DFT results

Task: estimate the HSE result for Sc$_{4}$AsS$_{4}$ (I4/m, tetragonal).
Answer: volume 20.1 Å3/atom

Q: What does EV93 give for K$_{4}$H$_{2}$O$_{2}$BrCl (Pm, monoclinic)?
A: The conduction-band effective mass is 0.48 m_0.

Task: estimate the GGA-PBEsol result for Zn$_{7}$S$_{2}$Se$_{3}$Te$_{2}$ (R3m, rhombohedral).
Answer: hole effective mass (harmonic mean over directions) 0.230 m_0, Voigt–Reuss–Hill shear modulus 28.20 GPa, aggregate Young's modulus Y (VRH) 73.47 GPa, stiffness matrix element C11 105.8 GPa and stiffness matrix element C12 41.87 GPa

Q: What does GGA-PBEsol give for Ag$_{2}$Cu$_{5}$Al (I4/mmm, tetragonal)?
A: The formation energy is -0.01 eV atom⁻¹.